1 ML H(fcc)/Ru(0001), C atom (in C16H41HfN4, which has no bond to the surface; bonded to 3 H and C; one of 8 alike) of reacted Hf(NEt2)4 (turned into C16H41HfN4 (with H from the slab, with no bond to the surface)), surface coverage 0.63 nm⁻² by r2SCAN on r2SCAN+rVV10 geometries (remark: other products may be lower; the hole is probably overscreened in this small cell) → Bader charge of C with the core hole (hole charge included) -1.09 e, adsorbate's uptake of Bader electrons in response to core ionisation (overstates the charge transfer) 0.24